formula  system  functional  remark  initial-state contribution to the O 1s core-level shift relative to the substrate peak [eV]
low-cristobalite SiO2 (101) facet terminated by single silanols at 4.9/nm²  O atom (in C4H12NO3Si; bonded to 2 O) of the adsorbed product of the step O-SiMe2(NMe2)* + O3 → O-SiMe2(NMeCH2-OOOH)* (earlier: SiMe2(NMe2)2 binds at O-H and loses NMe2 as HNMe2), coverage = 0.61/nm2  r2SCAN ΔSCF on r2SCAN+rVV10 geometries  its lab check passed, but had no case like this; the product may have lower forms  3.34